Task: estimate the DFT (PBEsol) result for Cu (isolated adatom) on HfO2 (monoclinic, bare (-111) face) (unreacted with the surface) (remark: the same calculation in r2SCAN+rVV10 missed its lab check).
Answer: binding energy relative to the free atom (positive = bound) 1.47 eV

Q: What does HSE06+D3(BJ)//r2SCAN+rVV10 give for a single Bi adatom on 1L-MoS2 (unreacted with the surface) (remark: the same calculation in r2SCAN+rVV10 missed its lab check)?
A: The binding energy relative to the free atom (positive = bound) is 0.55 eV.

Q: What does DFT (PBEsol) give for a single Sb adatom on Ti(0001) (unreacted with the surface) (remark: the same calculation in r2SCAN+rVV10 missed its lab check; the program warned about an electronic state; the slab's magnetism may be an artefact)?
A: The binding energy relative to the free atom (positive = bound) is 4.84 eV.

Q: What does RPBE give for a single Pd adatom on Ta(110) (unreacted with the surface) (remark: the same calculation in r2SCAN+rVV10 missed its lab check)?
A: The binding energy relative to the free atom (positive = bound) is 4.37 eV.